First-principles data

BaBeAsH (P3m1, no. 156) by the learned potential PET-MAD, at its own relaxed structure and not DFT's => volume V after geometry optimisation with a machine-learned force field 18.44 Å³ per atom, formation energy from a machine learning potential at its own optimized geometries -0.841 eV/atom, ML-potential decomposition energy (negative if stable, all structures relaxed with the same potential) -33 meV per atom
thorium iron antimonide (Th3Fe2Sb4) (I-42d, no. 122) by the learned potential PET-OMATPES, at its own relaxed structure and not DFT's => volume V after geometry optimisation with a machine-learned force field 25.24 Å³ per atom, formation energy from a machine learning potential at its own optimized geometries -0.673 eV/atom, ML-potential decomposition energy (negative if stable, all structures relaxed with the same potential) 195 meV per atom
CsCu2O4 (Fmmm) by the learned potential PET-MAD, at its own relaxed structure and not DFT's => volume V after geometry optimisation with a machine-learned force field 19.37 Å³ per atom, formation energy from a machine learning potential at its own optimized geometries -0.743 eV/atom, ML-potential decomposition energy (negative if stable, all structures relaxed with the same potential) 142 meV per atom
intermetallic Ti2W (I4/mmm, no. 139) by the learned potential PET-MAD, at its own relaxed structure and not DFT's => volume V after geometry optimisation with a machine-learned force field 16.68 Å³ per atom, formation energy from a machine learning potential at its own optimized geometries 0.033 eV/atom, ML-potential decomposition energy (negative if stable, all structures relaxed with the same potential) 89 meV per atom
cesium copper nickel sulfide (CsCuNi2S4) (Cmmm, no. 65) by the learned potential PET-OMATPES, at its own relaxed structure and not DFT's => volume V after geometry optimisation with a machine-learned force field 23.99 Å³ per atom, formation energy from a machine learning potential at its own optimized geometries -0.654 eV/atom, ML-potential decomposition energy (negative if stable, all structures relaxed with the same potential) 5 meV per atom
potassium lead bismuth selenide (K4Pb3Bi3Se10) (C2/m, no. 12) by the learned potential PET-MAD, at its own relaxed structure and not DFT's => volume V after geometry optimisation with a machine-learned force field 30.66 Å³ per atom, formation energy from a machine learning potential at its own optimized geometries -0.865 eV/atom, ML-potential decomposition energy (negative if stable, all structures relaxed with the same potential) 19 meV per atom
intermetallic Th2V2Fe15 (R-3m, no. 166) by the learned potential PET-OMATPES, at its own relaxed structure and not DFT's => volume V after geometry optimisation with a machine-learned force field 14.22 Å³ per atom, formation energy from a machine learning potential at its own optimized geometries -0.012 eV/atom, ML-potential decomposition energy (negative if stable, all structures relaxed with the same potential) 29 meV per atom
CrAsS3 (P63, no. 173) by the learned potential PET-OMATPES, at its own relaxed structure and not DFT's => volume V after geometry optimisation with a machine-learned force field 20.66 Å³ per atom, formation energy from a machine learning potential at its own optimized geometries -0.549 eV/atom, ML-potential decomposition energy (negative if stable, all structures relaxed with the same potential) 91 meV per atom
intermetallic Mg3RhPdCd (F-43m, no. 216) by the learned potential PET-MAD, at its own relaxed structure and not DFT's => volume V after geometry optimisation with a machine-learned force field 18.31 Å³ per atom, formation energy from a machine learning potential at its own optimized geometries -0.402 eV/atom, ML-potential decomposition energy (negative if stable, all structures relaxed with the same potential) 88 meV per atom
PdC6BiTe (P3m1) by the learned potential PET-MAD, at its own relaxed structure and not DFT's => volume V after geometry optimisation with a machine-learned force field 16.40 Å³ per atom, formation energy from a machine learning potential at its own optimized geometries -0.057 eV/atom, ML-potential decomposition energy (negative if stable, all structures relaxed with the same potential) 65 meV per atom
silver strontium iron oxide (AgSr2FeO6) (R-3, no. 148) by the learned potential PET-OMATPES, at its own relaxed structure and not DFT's => volume V after geometry optimisation with a machine-learned force field 12.24 Å³ per atom, formation energy from a machine learning potential at its own optimized geometries -1.741 eV/atom, ML-potential decomposition energy (negative if stable, all structures relaxed with the same potential) 92 meV per atom
MnInSn (P4/nmm) by the learned potential PET-OMATPES, at its own relaxed structure and not DFT's => volume V after geometry optimisation with a machine-learned force field 22.10 Å³ per atom, formation energy from a machine learning potential at its own optimized geometries -0.099 eV/atom, ML-potential decomposition energy (negative if stable, all structures relaxed with the same potential) -5 meV per atom
intermetallic NdRh6Be2Pb (Fm-3m, no. 225) by the learned potential PET-OMat, at its own relaxed structure and not DFT's => volume V after geometry optimisation with a machine-learned force field 15.62 Å³ per atom, formation energy from a machine learning potential at its own optimized geometries -0.243 eV/atom, ML-potential decomposition energy (negative if stable, all structures relaxed with the same potential) 216 meV per atom
mercury vanadium fluoride (Hg4V3F13) (R-3m, no. 166) by the learned potential PET-OMATPES, at its own relaxed structure and not DFT's => volume V after geometry optimisation with a machine-learned force field 37.93 Å³ per atom, formation energy from a machine learning potential at its own optimized geometries -2.364 eV/atom, ML-potential decomposition energy (negative if stable, all structures relaxed with the same potential) 123 meV per atom
potassium vanadium oxide (KV2O5) (Cmme, no. 67) by the learned potential PET-OMATPES, at its own relaxed structure and not DFT's => volume V after geometry optimisation with a machine-learned force field 16.62 Å³ per atom, formation energy from a machine learning potential at its own optimized geometries -2.505 eV/atom, ML-potential decomposition energy (negative if stable, all structures relaxed with the same potential) 41 meV per atom
calcium platinum boride (Ca2Pt5B) (R-3m, no. 166) by the learned potential PET-MAD, at its own relaxed structure and not DFT's => volume V after geometry optimisation with a machine-learned force field 16.82 Å³ per atom, formation energy from a machine learning potential at its own optimized geometries -0.853 eV/atom, ML-potential decomposition energy (negative if stable, all structures relaxed with the same potential) 45 meV per atom
Zn4SiB2S9 (P1, no. 1) by the learned potential PET-MAD, at its own relaxed structure and not DFT's => volume V after geometry optimisation with a machine-learned force field 18.04 Å³ per atom, formation energy from a machine learning potential at its own optimized geometries -0.721 eV/atom, ML-potential decomposition energy (negative if stable, all structures relaxed with the same potential) 76 meV per atom